tetragonal LaAu6Si2 (space group P4/mmm) by r2SCAN+rVV10 → density of states within about 0.4 eV of the Fermi level 0.329 states/eV per atom
Hf4TiN5 (space group I4/m) by vdW-DF3-opt2 → calculated band gap 0.0 eV
monoclinic Ba3Au2Ge4 (space group C2/m) by r²SCAN → density of states within about 0.2 eV of the Fermi level 0.532 states/eV per atom
Mo3ScCo8 (space group P1), close pair by PBEsol → density of states within about 0.4 eV of the Fermi level 1.064 states/eV per atom, spin polarisation near the Fermi level 0.01 %, net spin moment of the cell 0.962 μB, largest spin moment on one atom 0.156 μB
cubic NiZnAs (space group F-43m), Co dopant on a Ni site, 1 out of 8 by PBEsol+DMFT → largest lasting moment of a d shell in the paramagnet 0.246 μB, largest instantaneous moment of a d shell 1.372 μB
MgPt2In, (100)-oriented film, thickness ≈ 8 Å, indexed as {110} in the underlying tetragonal cell by vdW-DF2 → work function 4.1 eV
C2N2H5Cl (space group Cmc21), sheet, 2 layers by HSE06+D3 → calculated smallest direct gap 5.749 eV
rhombohedral Li4BaAs2 (space group R-3m), Te dopant on an As site, 1 out of 14 by SevenNet-l3i5 (machine-learned potential) → substitution energy -0.9 eV
monoclinic ordered InGa0.5Al0.5S3 (space group C2/c), (010) surface, thickness t = 7.8 Å by HSE06 → electron affinity 4.7 eV
Ba2Pd3AuSn4 (space group P-4m2), neutral Pd interstitial, 30-atom cell by r²SCAN → density of states within about 0.4 eV of the Fermi level 0.477 states/eV per atom
tetragonal Ti3CN2 (space group P4/nmm) by r²SCAN → density of states within about 0.4 eV of the Fermi level 0.338 states/eV per atom
rhombohedral Mg5Al9 (space group R-3m), neutral Al vacancy (site 3 of 3), supercell size: 56 atoms by r²SCAN → density of states within about 0.4 eV of the Fermi level 0.388 states/eV per atom
cubic SnF3 (space group Fm-3m), (001) surface, thickness t = 4.3 Å by HSE06 → mean distance to the nearest neighbour 2.026 Å, distance between the film's outermost nuclei 3.797 Å, shortest distance between two atoms 1.899 Å
trigonal GaSiO3 (space group P-31m) by PBEsol → bulk modulus 149 GPa
kermesite (antimony oxysulfide), freestanding sheet, 1-layer by HSE06+D3(BJ) → electron affinity 3.1 eV
Na4SiCN4 (space group C2/m) by AM05 (remark: doubtful) → hole mass (harmonic mean over directions) 2.303 m_e
monoclinic ordered RbCl0.8I0.2 (space group C2/m), (100) surface, thickness t = 6.8 Å by GW (G₀W₀@PBE) (remark: doubtful) → calculated band gap 6.2 eV
monoclinic CaY3Zr2N6 (space group C2/m), neutral N vacancy (next to 2 Ca, 3 Y and 1 Zr), supercell size: 36 atoms by r²SCAN → density of states within about 0.4 eV of the Fermi level 0.196 states/eV per atom
trigonal ordered Hf0.25Ti0.75Zn2 (space group P3m1), neutral Ti vacancy (next to 3 Hf, 1 Ti and 12 Zn), supercell size: 36 atoms by PBEsol+DMFT → largest lasting moment of a d shell in the paramagnet 0.866 μB, largest instantaneous moment of a d shell 1.891 μB
orthorhombic Mn2Pt6Ni (space group Fmmm), (001) surface, thickness t = 11.6 Å by MACE-MPA-0 (machine-learned potential) (remark: not the ground state) → surface energy 1.9 J/m²
tetragonal Ti3Fe2Cu (space group P4/mmm) by r²SCAN → reflectance at 589 nm 52.39 %, extinction coefficient at 589 nm 2.891, refractive index at 193 nm 0.820
SnGeSi8 (space group Cm) by rMS-RPBEl (remark: doubtful: it includes the strain energy of another functional's geometry) → formation energy 0.1 eV per atom
triclinic La3Y2ScTe6 (space group P-1) by r²SCAN → lattice constant a 4.414 Å, lattice constant b 8.948 Å, lattice constant c 9.976 Å
V4Pd4AgAu3 (space group C2) by PBEsol (remark: doubtful) → density 12.56 g/cm³, mean distance to the nearest neighbour 2.694 Å, lattice constant a 9.126 Å, lattice constant b 8.241 Å, lattice constant c 4.747 Å, β of the conventional cell 100.4 °